Computed values

r2SCAN+rVV10 run on Al4Sb3As in P-43m, No. 215, iridium substitutional on aluminum (Ir(Al)), chemically ordered alloy finished: Ir–As nearest-neighbour bond length for charge +2 = 2.41 Å, displacement of Ir from the lattice site in charge state +2 = 0.11 Å, Ir–As nearest-neighbour bond length for charge +1 = 2.42 Å, displacement of Ir from the lattice site in charge state +1 = 0.17 Å